Calculations on C4H6N4O2 (#63) with r2SCAN+rVV10 yield a calculated band gap of 5.34 eV.

With r²SCAN, we obtain for Mo3Cr13 (#38) a calculated band gap of 0.00 eV.